When B8FeMo6V (Cm, monoclinic) is calculated with BEEF-vdW (remark: doubtful: it includes the strain energy of another functional's geometry), the ΔHf is -0.48 eV/atom.
We ran HSE06 on CaNO2Ta (I4/mcm, tetragonal) and found that its ΔHf is -2.44 eV/atom.
When Zr4I4Br3Cl (P1) is calculated with rVV10, the ΔHf is -1.39 eV/atom.
We ran rMS-RPBEl on AlMg2Rh2 (P4/mbm, tetragonal) (remark: doubtful: it includes the strain energy of another functional's geometry) and found that its ΔHf is -0.59 eV/atom.
We ran r²SCAN+SOC on AgLaSe3Sr (P2_1/m, monoclinic) (remark: doubtful: it includes the strain energy of another functional's geometry) and found that its ΔHf is -1.79 eV/atom.
When As6B4GaIn (Cm, monoclinic) is calculated with PET-OMat-S (machine-learned potential), the ΔHf is 0.07 eV/atom.
When Hf2SSeTe2 (C2/m, monoclinic) is calculated with r²SCAN+D3(BJ), the ΔHf is -1.34 eV/atom.
When HfPtS3Se (Pm) is calculated with rVV10, the ΔHf is -0.96 eV/atom.
When Pb5S2Se3 (Immm, orthorhombic) is calculated with PET-OMat-S (machine-learned potential), the ΔHf is -0.56 eV/atom.
When Au8Mg2Pd (C2/m, monoclinic) is calculated with r²SCAN+SOC (remark: doubtful: it includes the strain energy of another functional's geometry), the ΔHf is -0.35 eV/atom.
We ran PET-OMAD-S (machine-learned potential) on Ba3SiI2 (Fddd) and found that its ΔHf is -1.19 eV/atom.
We ran r2SCAN on Cu12Ni3Pt (Im-3m, cubic) and found that its ΔHf is -0.01 eV/atom.